formula & case & method & mean distance from Mg to 4 O neighbours (for the defect's Mg) [Å] & bond length O-O (at the defect) [Å] \\
\hline
m-ZrO$_2$ & Mg on the Zr site (Mg$_{Zr}$), C1 geometry, q = 0 & PBEsol at r2SCAN's lattice & 2.084 & 1.477 \\